Compound  Symmetry  Case  Method  Remark  Result
Ta(N(CH3)2)5(NH3)(ads) → Ta(N(CH3)2)4(NH3)(ads) + N(CH3)2(ads) on the N-terminated ε-TaN(10-11) surface  -  -  harmonic transition-state theory on r2SCAN+rVV10//rev-vdW-DF2  the same calculation in rev-vdW-DF2 missed its lab check on barriers  base-10 logarithm of the forward reaction rate constant in s⁻¹ at 200 °C 12.4; base-10 logarithm of the forward reaction rate constant in s⁻¹ at 300 °C 12.5; base-10 logarithm of the forward reaction rate constant in s⁻¹ at 400 °C 12.5; log₁₀(k_−1/s⁻¹), reverse step, per site with θ = 1 for each reacting adsorbate, T = 300 °C -13.8
ordered AlSb0.75As0.25  P-43m  W_Al, alloy with ordered site occupancies  r2SCAN+rVV10 with HSE06 band edges  -  zero-phonon line for hole capture in charge state 0 0.80 eV; reorganisation energy λ for hole capture by a centre of charge 0 0.19 eV; mean phonon energy ħω for hole capture at q = 0 21 meV; Huang–Rhys factor (lower bound) for hole capture in the 0 charge state 9.3; classical barrier height Eb for nonradiative h⁺ capture at q = 0 0.47 eV; 300 K emission peak width (FWHM) for capture of a VBM hole by the 0 charge state 0.24 eV
the aqueous cleavage of the Si-Si bond of Si(SiH3)F2-SiH3 (a cluster model of silicon) by F⁻  -  no further explicit waters, etchant at 1 mol/L, associative path  B3LYP-D4/C-PCM  this method missed its lab check; rough, as its top isn't a saddle; with so few waters the barrier may be far off  ΔG at 25 °C from the lower to the upper of the two points defining the ωB97M-V barrier 86.9 kJ/mol
Mg on W's site in amorphous W36Si14N50  -  mean over sites  PBEsol on r2SCAN geometries  not checked against measurements; a learned potential made the glass; only 1 site gave a value; sites were chosen for an easy hop of the host's atom  defect-pair binding energy with a neighbouring V_W (positive: attractive, negative: repulsive) 0.72 eV; difference in vacancy-mediated diffusion activation energy from W self-diffusion, taken as barrier difference less vacancy binding energy -0.84 eV
amorphous-phase Ga2O3  -  O atom (bonded to 3 Ga; 2.41 Å from the defect) at an O vacancy holding one H (charge -1; as H on metal; the missing O was bonded to 3 Ga; nearest metals Ga at 1.5 Å, Ga at 1.7 Å, Ga at 2.0 Å, Ga at 3.1 Å and Ga at 3.3 Å)  LAK on r2SCAN geometries  such values missed their lab check; a learned potential made the glass; metals trap two of the electrons; the sign means little, as η is near 1  ¹⁷O quadrupole coupling C_Q (eQV_zz/h) 3.91 MHz
bilayer of MoSiGeN4 (N-Ge-N-Mo-N-Si-N from the bottom) on MoSiGeN4 (N-Si-N-Mo-N-Ge-N from the bottom) in AbBcBbA CbBaBbC stacking  -  stacking order: bottom → top, anions: uppercase  r2SCAN+rVV10  not checked against measurements  computed energy gap 1.4 eV
HfSiO4  I41/amd  Y on Hf's site next to interstitial H, charge -1, spin 1/2, about C1 symmetry  DD-PBE0 on HSE06 geometries  this charge is never the stable one  total spin-up minus spin-down population of the H atoms 0.60 electrons; total spin-up minus spin-down population of the Hf atoms 0.02 electrons; total spin-up minus spin-down population of the O atoms 0.38 electrons; total spin-up minus spin-down population of the Si atoms 0.00 electrons; total spin-up minus spin-down population of the Y atoms 0.00 electrons
monoclinic HfO2  P21/c  C on O's site next to Ta on Hf's site, charge -2, spin 1/2, on the O site with 4 Hf at a mean 2.20 Å, about C1 symmetry, nucleus: Ta with 1 C at 2.03 Å and 6 O at 2.08 to 2.28 Å, part of the defect and with the most spin  DD-PBE0 on HSE06 geometries  transition-metal guests' couplings missed their lab check; the orbital term is left out, and may be large; the isotropic part lacks core polarization  tantalum-181 axial hyperfine constant (A∥ − a)/2 -59.8 MHz
Ge(100)-(2×1):F with one F on each dimer atom  -  etch step (*Ge)2(*GeF)GeF + F(g) → (*Ge)(*GeF)GeF2 + *Ge• (F• breaking the Ge-Ge back bond), 1.28 nm² supercell  r2SCAN+rVV10  not checked against measurements; a structure isn't fully relaxed; its electronic state is in doubt  ΔE_rxn (separated reactants → product) -3.10 eV
SiH2CH3 adsorbed on Si-terminated Mo3Si(110) precovered with 7.4 Br per nm²  -  1.35 nm² cell  rev-vdW-DF2  -  shortest interfacial Si–Mo bond, adsorbate Si to surface Mo 2.49 angstrom; shortest bond between an Si atom of the adsorbate and an Si atom of the surface 2.60 angstrom; shortest interfacial H–Mo bond, adsorbate H to surface Mo 1.77 angstrom; C-H bond length of the adsorbed species 1.10 angstrom; C-Si bond length of the adsorbed species 1.86 angstrom; Si-H bond length of the adsorbed species 1.74 angstrom
wurtzite AlN  P63mc  O on N's site next to Zn on Al's site, charge +1, spin 1/2, about Cs symmetry  HSE06  -  total spin-up minus spin-down population of the Al atoms 0.00 electrons; total spin-up minus spin-down population of the N atoms 0.95 electrons; total spin-up minus spin-down population of the O atoms 0.00 electrons; total spin-up minus spin-down population of the Zn atoms 0.05 electrons
N-vacancy defect near the interface between Si2N2O and Si(001)  -  0.2 Å deep on the Si side of interface 1, 3 Si bonds at the site  HISS  one site in one model; the same calculation in HSE06 missed its lab check  E(0/-1) − EV, with EV of Si 1.08 eV
ligand-exchange pathway from RuH3(O)F + SiH4 to RuH4(O) + SiH3F in the gas phase  -  -  transition-state theory with Eckart tunneling on CCSD(T)//ωB97X-D3(BJ)  not checked against measurements; a species has a lower, rearranged form; its basis overbinds saddles with such heavy atoms, so the barrier is probably too low  log10 of the high-pressure-limit rate constant (cm³ molecule⁻¹ s⁻¹) at 100 °C -14.0; log10 of the high-pressure-limit rate constant (cm³ molecule⁻¹ s⁻¹) at 200 °C -13.8; log10 of the high-pressure-limit rate constant (cm³ molecule⁻¹ s⁻¹) at 300 °C -13.7; log10 of the high-pressure-limit rate constant (cm³ molecule⁻¹ s⁻¹) at 400 °C -13.6
W(110) (clean)  -  band of the C-C stretch of CH3 bonded to C (mixed with the rock of CH3 bonded to C; skeletal bend at S bonded to C and three W; one mode per cell) at the reacting site after the step EtSH → SEt* + H* (EtSH dissociates at a bond to H), 1.1 nm² surface cell  r2SCAN+rVV10  such values missed their lab check in r2SCAN+rVV10; the product may have lower forms  harmonic wavenumber 1060 cm^-1; harmonic freq. (deuterated, H → D) 902 cm^-1
the reaction CH3C(CH3)CH3* → CH3C(CH2)CH3* + H* on Si-terminated tetragonal WSi2(112) precovered with 14.5 Si per nm²  -  1.24 nm² cell  RPBE//rev-vdW-DF2  the surface itself rearranges; an adsorbed state may be short-lived; the layer rearranges into a lower form than its reference; the search may have missed a lower arrangement of the layer  reverse barrier referenced to the products adsorbed separately 2.10 eV
Mo  Im-3m  cleavage through a sheet of Au on Mo sites in the (100) plane, 2.52 Au per nm² or 1 per 4 primitive cells of the plane, neutral cell, cut between atomic planes 1.58 Å apart, with Au in the crystal before cleaving  r2SCAN  r2SCAN probably overstates the clean faces' magnetism  net Bader charge of gold -1.14 e; minimum Au-Mo distance 2.793 angstrom; expansion perpendicular to the sheet 0.02 angstrom
ZnF2(110) surface  -  ligand transfer F* + SiHCl(CH3)2 → H* + SiFCl(CH3)2, which hands H to a top Zn atom (originally bonded to 5 F), 1.65 nm² supercell  HSE06-D3(BJ)//r2SCAN+rVV10  r2SCAN+rVV10 missed its lab check on barriers; a lower path may exist; the barrier may be largely the molecule's release from another site  barrier height measured from the adsorbed state 1.35 eV; ETS − E_separated reactants 0.29 eV; reverse activation barrier relative to the adsorbed products 1.43 eV
the gas-phase ligand exchange MoF5 + SiCl4 → MoClF4 + SiCl3F  -  -  r2SCAN-D4//ωB97X-D3(BJ)  not checked against measurements  enthalpy change from reactants to products at 298 K -56.5 kJ/mol
ordered AlSb0.125As0.875  F-43m  Ti_i, atomically ordered alloy, growth limit most favourable to defect formation, titanium chemical potential of -1.11 eV measured from the element  r2SCAN with HSE06 band edges  a lower state may be missing; not checked against measurements  formation energy in the +2 charge state with the Fermi level at the valence band maximum 0.74 eV; formation energy in the +1 charge state with the Fermi level at the valence band maximum 1.30 eV; E_form (EF at midgap) 2.13 eV
romarchite (SnO)  -  F_O-H_i complex, charge +2, C1 symmetry, local vibrational mode: the highest of 3, mainly a stretch of O-H  r2SCAN  -  harmonic wavenumber 3343 cm^-1; harmonic frequency calculated in the 72-atom host supercell with one k-point 3319 cm^-1; wavenumber ν̃ in the harmonic approximation for ²H on the defect's H site 2435 cm^-1; harmonic LVM frequency with one ¹⁶O located 0.98 Å from the defect H replaced by ¹⁸O 3332 cm^-1
initially bare Si(100), with buckled dimers (p(2×2)), then modified (added HCl: 6.8 per nm²)  -  recoil ejection of Si2HCl3 from the surface, kick along the outward normal to the group Si2HCl3 as a whole, which has 2 Si-Si bonds to the surface and whose Si lies 3.16 Å below the highest atom, 1.18 nm² cell at 0 K  PBEsol on r2SCAN geometries  the same calculation in r2SCAN missed its lab check on differences between elements' cohesive energies  single-point removal energy of neutral Si2HCl3 with no geometry optimization 4.88 eV
ZnO in the NaCl (B1) structure containing 8.33% lithium and 8.33% aluminum on the metal sites  -  unstressed, disorder represented by a single Zn40Li4Al4O48 quasirandom cell  r2SCAN+rVV10  the same calculation in HSE06 missed its lab check  computed energy gap (counting any defect levels) 1.9 eV
A-La2O3  -  Hf_La-V_O complex, charge -3, spin 1, on the O site with 4 La at a mean 2.39 Å, about Cs symmetry, nucleus: O with 4 La at 2.35 to 2.48 Å, 5.91 Å from the atom with the most spin  HSE06  the ground state is unsure  Np↑ − Np↓ in the atom's PAW sphere 0.002 electrons
α-cristobalite SiO2(101) with 4.9 single silanols per nm²  -  band of the symmetric C-H stretch of CH3 bonded to C (one mode per cell) at the reacting site after the step O-H* + SiMe3(OEt) → O-SiMe2(OEt)* + CH4, 1.6 nm² cell  PBEsol  such values missed their lab check in r2SCAN+rVV10; the product may have lower forms  harmonic wavenumber 2960 cm^-1
HfN  Fm-3m  vacancy-mediated migration of potassium, replacing hafnium, with a hafnium-site vacancy as its partner  optB86b-vdW on r2SCAN geometries  the same calculation in r2SCAN missed its lab check  extrinsic diffusion activation energy (fixed vacancy concentration) 4.44 eV
a-In–Ga–Zn–O with cation ratio In:Ga:Zn = 1:1:2  -  O atom (bonded to 2 In and 2 Zn; 3.96 Å from the defect) at an O vacancy with one H 2.1 Å away (charge -1; as H on metal; the missing O was bonded to 2 Ga and 1 Zn; the metals nearest to the vacant site are Ga at 1.4 Å, Ga at 1.4 Å, Zn at 2.1 Å, In at 3.1 Å and Zn at 3.1 Å)  r2SCAN  such values missed their lab check; a learned potential made the glass; metals trap two of the electrons, and in HSE06 such forms are almost never as stable as charge +1  ¹⁷O quadrupole coupling C_Q (eQV_zz/h) -2.02 MHz; EFG tensor asymmetry 0.74
4H-SiC  P6_3mc  S_C-N_i complex, h configuration on the C sublattice, M(q = +1) = 0 μ_B, M(q = 0) = 1 μ_B, with the q = 0 state metastable  HISS  one charge is never the lowest (negative U); such values missed their lab check  vertical photoionization energy for electron emission from charge state 0 1.09 eV; vertical transition energy for radiative hole capture, initial charge state 0 2.59 eV
CCHCHCHCC(ads) → CCHCHCHC(ads) + C(ads) on Rh(100)  -  -  RPBE//rev-vdW-DF2  -  activation energy from the adsorbed reactant 1.06 eV
amorphous ternary oxide containing indium and gallium in a mole ratio of 2 to 1  -  Ga atom (bonded to 5 O at 1.85 to 2.24 Å), undefected host, quenched structure no. 5  HSE06 on r2SCAN geometries  such values missed their lab check; a learned potential made the glass  nuclear quadrupole coupling constant C_Q of ⁷¹Ga 17.5 MHz
CHCCH adsorbate on Ir(100)  -  -  rev-vdW-DF2  this method missed its lab check  formation energy referenced to gas-phase CH4 and H2 2.60 eV
ligand-exchange pathway from WH(O)2Cl + SiH4 to WH2(O)2 + SiH3Cl in the gas phase  -  -  transition-state theory with Eckart tunneling on PBE0-D3(BJ)//ωB97X-D3(BJ)  not checked against measurements  log10 of the high-pressure-limit rate constant (cm³ molecule⁻¹ s⁻¹) at 100 °C -26.3; log10 of the high-pressure-limit rate constant (cm³ molecule⁻¹ s⁻¹) at 200 °C -23.6; log10 of the high-pressure-limit rate constant (cm³ molecule⁻¹ s⁻¹) at 300 °C -21.8; log10 of the high-pressure-limit rate constant (cm³ molecule⁻¹ s⁻¹) at 400 °C -20.5
Ru(0001) (clean)  -  band of the antisymmetric N-C stretch of CH3 bonded to N (the highest in wavenumber of 3 such; one mode per cell) at the reacting site after the step Ti(NMe2)4 → Ti(NMe2)3* + NMe2*, 1.0 nm² surface cell  PBEsol  such values missed their lab check in r2SCAN+rVV10; the product may have lower forms  harmonic wavenumber 1169 cm^-1